Formula  Symmetry  Case  Theory  Remark  net spin moment [μ_B/atom]  lab value
MgMnZr₂O₆  R3, #146  -  PBE+U  -  0.00  -
V₃C₂F  P4̄m2, #115  under biaxial strain of +2.4% in the (001) plane  r2SCAN  -  0.51  -
WVO₄  Cmmm, #65  -  BLYP  -  0.34  -
BaCoCO₂  P4/mmm, #123  -  PBE  -  0.16  -
Cu₂Co₂AsSb  P4mm, #99  -0.75% [110] uniaxial strain  PBE  -  0.07  -
MnP-type iron(III) phosphide  -  under +1.12% shear between [010] and [001]  PBEsol  -  0.00  -
rocksalt chromium mononitride  Fm3̄m, #225  -  PBE  not the ground state  1.32  -
NaLiFe₂F₆  Amm2, #38  +1% [100] uniaxial strain, lateral dimensions fixed  PBEsol  -  0.80  -
K2CuFeH6  P4/mmm  -  AM05  -  0.17  -
VGe₃  Pm3̄n, #223  +2.4% [111] uniaxial strain  RPBE  -  0.40  -
Mn₃Co₃Sn₂  P4mm, #99  +1.5% [100] uniaxial strain  PBEsol  not the ground state  1.35  -
KCuMnF6  P-1  -  r2SCAN  -  0.00  -
calcite-type FeBO3  R-3c  -  PBEsol  not the ground state  0.95  -
VNbO4  Cmmm  -  PBE  -  0.32  -
RhCo  R3̄m, #166  12 GPa  PBE+rVV10L  -  0.93  -
Ni  Fm-3m  +1.6% uniaxial strain along [001]  PBE  -  0.64  unstrained Ni (Fm-3m): saturation moment per atom = 0.616 μB (near 0 K)
CrVO₃  R3c, #161  under biaxial strain of -0.5% in the (0001) plane  PBEsol  -  0.20  -
SrCaFe₂O₆  P4/mmm, #123  -  revPBE  -  0.73  -
HfVS₄  P6̄m2, #187  under biaxial strain of +1.6% in the (0001) plane, other dimensions fixed  PBE+D3(BJ)  -  0.13  -
LaMnPS  P4/nmm, #129  12 GPa  LDA  -  0.38  -
Sr₂HfFeO₆  Fm3̄m, #225  under biaxial strain of +1.6% in the (001) plane  TPSS  -  0.20  -
FeCo3  Pmm2  -3% biaxial strain in the (010) plane  r2SCAN  -  1.98  -
Co₆TiSiGe₅  P6mm, #183  +1.5% [0001] uniaxial strain, lateral dimensions fixed  LDA  -  0.00  -
BaNiF4  Cmc21  -  LAK  -  0.34  -
NiAl₂  Fm3̄m, #225  same cell size and shape as RhAl₂  PBEsol  -  0.00  -
Mo₃VS₈  P6̄m2, #187  under biaxial strain of -4.5% in the (0001) plane  LDA  -  0.00  -
Sr2FeO3Cl  P4/nmm  spins ferromagnetic  HSE06  -  0.71  -
CoAg  R3̄m, #166  -  rSCAN  -  0.93  -
tetragonal rutile vanadium(IV) oxide  -  -  PW91  -  0.33  -
Fe₄CoNi₂  R3̄m, #166  -  SCAN  -  2.14  -
Ir₅CoAl₆  Cmmm, #65  -1% [100] uniaxial strain  PBE  -  0.05  -
MgCd₂CuO₄  Amm2, #38  -  PBE  -  0.13  -